crystal  symmetry  case  expt.  method  remark  result
barytocalcite BaCa(CO₃)₂  -  -  -  HSE06  -  calculated energy gap 6.7 eV
NdBi2AuO4  P4/mmm  -  -  HSE06  4f levels left out  calculated energy gap 1.2 eV
beta-NaFeO2-type CdGeN₂  -  (100) surface  -  r2SCAN+rVV10  -  semilocal electron affinity χ = E_vac − E_C 4.53 eV; ionization potential (semilocal DFT) 5.99 eV
EuO  Fm3̄m, no. 225  -  saturation moment per atom = 3.47 μB (NaCl type)  HSE06  -  magnetic moment per atom 3.5 Bohr magnetons per atom
Zr₂GeTe  P6₃/mmc, no. 194  no spin  -  r2SCAN+rVV10  -  volume 22 A^3/atom
MgPd₂Cu  I4/mmm, no. 139  pair: Cu Pd  -  PET-MAD, in a cluster expansion on structures that the potential relaxed and DFT didn't  -  order–disorder transition temperature from an MLIP-based cluster expansion 2370 K; antisite fraction at 1000 K from an MLIP-based cluster expansion 1.1 %; energy of ordering from the cluster expansion of a machine-learned force field 96 meV per atom
YNi4In6  P-6m2  (10-11) surface, no spin  -  r²SCAN  -  specific surface energy 1.1 J/m2
hexagonal DyInO₃  -  (112̄0) surface  -  r²SCAN  -  specific surface energy 1.0 J/m2
GeTa₂O₆  Pnma, no. 62  -  -  r²SCAN  -  magnetic moment per atom 0.0 Bohr magnetons per atom
Hf₃CS₃  P2₁/m, no. 11  (001) surface  -  r²SCAN  -  WF 4.5 eV
Zn4Ti5SnO16  Cm  -  -  r2SCANh  -  calculated energy gap 3.7 eV
Al2SiTe  I-42d  -  -  HSEsol  -  magnetic moment per atom 0.0 Bohr magnetons per atom
Hf₂TaC₃  C2/m, no. 12  -  -  r²SCAN  -  volume 12 A^3/atom
La₄Pt₂Bi  I4̄2d, no. 122  -  -  r²SCAN  -  weighted surface energy γ̄ (Wulff shape) 0.76 J/m2; dominant facet family's share of the equilibrium crystal shape (ECS) area 39 %; ECS flatness 1; equilibrium crystal shape (ECS) elongation 1.07; sphericity of the Wulff shape 0.96; E_form (5 nm NP) -0.869 eV/atom
Y4As3  R-3m  -  -  r2SCAN+D4  -  magnetic moment per atom 0.0 Bohr magnetons per atom
Sc₅Sb₄Se  Immm, no. 71  -  -  r²SCAN  -  surface energy of the most stable facet and termination 0.53 J/m2
Ta4GaC2  Cmcm  interstitial B  -  r²SCAN  -  single-atom boron binding energy in the host -1.94 eV; volume occupied by a single inserted B atom 8.4 Å3; net spin moment change of the simulation cell after inserting one boron atom 0.00 μ_B
AgMn4O8  Cm  -  -  HSE06  -  calculated minimum direct band gap 2.27 eV; crystal density 5.50 g/cm³; decomposition energy ΔE_d (compound minus competing phases) -16 meV per atom
ScTaO₄  C2/m, no. 12  -  -  HSE06  -  calculated minimum direct band gap 5.70 eV
La₃Pt₂Cu  Pnma, no. 62  (101) surface  -  RPBE  -  adsorption energy of atomic nitrogen at the GGA-RPBE level -1.87 eV
Li₃Ca₃In₈  Immm, no. 71  -  -  r2SCAN+rVV10  -  bulk modulus B_0 39 GPa
Rb₂(SeH)I  P2₁/m, no. 11  -  -  G0W0 with spin-orbit coupling  -  calculated energy gap 5.5 eV
Y3AgN  Pm-3m  (110) surface  -  r²SCAN  -  WF 2.6 eV
Ca₃Al₂Ge₃  Pnma, no. 62  (100) surface  -  r²SCAN  on (100), C next to Ca, H to Ca and Ge  r2SCAN CH₄* dissociation barrier 1.24 eV; kinetic barrier to dissociative adsorption of CH₄ gas with the r2SCAN meta-GGA 1.061 eV; r2SCAN transition-state energy for CH₄ dissociation 1.06 eV